PET-OMat-S (machine-learned potential) run on TaCoNi2Al4 [P4/mmm] finished: formation energy from the elements = -0.41 eV/atom
PBEsol+D3(BJ) run on La2AgAuO4 [P-1] finished: calculated lowest direct band-gap energy E_dir = 1.830 eV
MACE-MPA-0 (machine-learned potential) run on BaCa3Se4 [Cmmm] finished: G_VRH = 28.13 GPa, Young's modulus (Voigt–Reuss–Hill average) = 69.56 GPa, Poisson's ratio (Voigt–Reuss–Hill average) = 0.236, isotropic aggregate VP = 4.487 km s⁻¹, transverse elastic wave velocity in the polycrystal = 2.637 km s⁻¹, elastic-constant Debye temperature TD = 281.9 K
optB86b-vdW run on Ta2Mn3Al [P4/mmm], -3.6% biaxial strain in the (110) plane, other dimensions held finished: mean density of states in a window of roughly ±0.2 eV centred on EF = 0.884 states/eV per atom, spin polarization near the Fermi level = -62.86 %, largest single-site spin moment (m_max) = 0.739 μB, elastic strain energy = 60.84 meV atom⁻¹, mean in-plane stress σ∥ (positive = tensile) = -21.79 GPa
SevenNet-l3i5 (machine-learned potential) run on CuAlF6 [P-3] finished: transverse elastic wave velocity in the polycrystal = 3.394 km s⁻¹, elastic-constant Debye temperature TD = 483.0 K
DFT (PBEsol) run on galena (PbS) [Fm-3m], +1% biaxial strain in the (110) plane finished: elastic strain energy = 1.746 meV atom⁻¹, mean in-plane stress σ∥ (positive = tensile) = 1.091 GPa
MN12-SX run on C6H8Te4 [P1], at 4 GPa finished: calculated VBM–CBM gap = 1.09 eV
r2SCAN meta-GGA run on CeNF [R-3m] finished: calculated lowest direct band-gap energy E_dir = 1.166 eV
GFN1-xTB (tight binding) run on W2TiS6 [P-6m2] (remark: doubtful: it relaxed to a cell whose proportions differ from the given one's by over 8%) finished: mean density of states in a window of roughly ±0.2 eV centred on EF = 0.450 states/eV per atom
LDA (VWN) run on Ta2V3W [R-3m] (remark: doubtful: the average over energy may be far from the value at the Fermi level itself, and can even change the other way) finished: mean density of states in a window of roughly ±0.2 eV centred on EF = 0.632 states/eV per atom
r2SCAN+D3(BJ) run on Ta2Mo2S7Te [P3m1] finished: atomic volume = 19.5 Å^3/atom
PET-MAD-S 1.6 (machine-learned potential) run on Pb2Sn2SeS3 [I4/mmm] finished: formation energy from the elements = -0.55 eV/atom
MS0 run on ScAgLi2 [Fm-3m], on the lattice of ScAgZn2 finished: mean density of states in a window of roughly ±0.2 eV centred on EF = 1.222 states/eV per atom, average Fermi velocity = 2.763 10⁵ m/s
rev-vdW-DF2 run on WSe2 [P-6m2], +3% biaxial strain in the (0001) plane, other dimensions held finished: electron band mass = 0.47 mₑ
r2SCAN+rVV10 run on Sn2MnSe3S3 [Cm], +0.5% biaxial strain in the (001) plane finished: net magnetization = 0.33 Bohr magnetons per atom
r2SCAN meta-GGA run on L12 YPd3 [Pm-3m], on the lattice of NpPd3 finished: mean density of states in a window of roughly ±0.4 eV centred on EF = 0.489 states/eV per atom
PET-OMat-S (machine-learned potential) run on AgSnBi [Cm] finished: frequency of the lowest Γ-point optical mode (negative values denote imaginary frequencies) = 28.49 cm-1
DFT (PBEsol) run on SrCaAsN [Cmcm] finished: formation energy from the elements = -0.81 eV/atom
MS-PBEl run on RuF2Cl2 [Cmmm], on the lattice of RuF2Br2 finished: net magnetization = 0.40 Bohr magnetons per atom
sX-LDA run on FeMoO4Cl [P4/nmm] finished: calculated lowest direct band-gap energy E_dir = 3.954 eV, largest single-site spin moment (m_max) = 4.517 μB
DFT (PBEsol) run on Al2ZnSnN4 [Pm] (remark: doubtful) finished: static dielectric constant ε0 = 10.8
DFT-LDA run on Ti5Nb4Ir [P4/mmm] finished: mean density of states in a window of roughly ±0.2 eV centred on EF = 1.488 states/eV per atom
LDA+U run on CdHg3Zn3Se7 [R3m] finished: calculated VBM–CBM gap = 0.00 eV
PET-OMAD-S (machine-learned potential) run on InGaAl8As4P6 [Pm], +0.75% biaxial strain in the (001) plane finished: atomic volume = 22.1 Å^3/atom
r2SCAN meta-GGA run on VAu2 [Cmcm], -1.5% biaxial strain in the (001) plane finished: mean density of states in a window of roughly ±0.4 eV centred on EF = 0.610 states/eV per atom, largest single-site spin moment (m_max) = 2.115 μB
HSEsol run on TaNbPd4 [Cmmm] finished: atomic volume = 15.4 Å^3/atom
PET-OMat-S (machine-learned potential) run on LuNi5 [P6/mmm], +1% uniaxial strain along [0001] finished: elastic strain energy = 1.002 meV atom⁻¹, tension-positive uniaxial stress = 2.458 GPa
optPBE-vdW run on K2Mg2SbBi [Pmma] (remark: doubtful: it includes the strain energy of another functional's geometry) finished: energy per atom referenced to the P4mm atomic arrangement = -0.211 meV atom⁻¹
r2SCAN meta-GGA run on YGaH4F2 [I4/mmm] finished: atomic volume = 15.1 Å^3/atom
LAK run on TiTaRe4 [F-43m] finished: mean density of states in a window of roughly ±0.2 eV centred on EF = 1.188 states/eV per atom
rSCAN run on Ca9Te2SeC9 [P-62m] finished: electron band mass = 1.19 mₑ
r2SCAN meta-GGA run on ScHf3C2Te2 [P-3m1], P-3m1 order with 0% unlike pairs finished: atomic volume = 17.7 Å^3/atom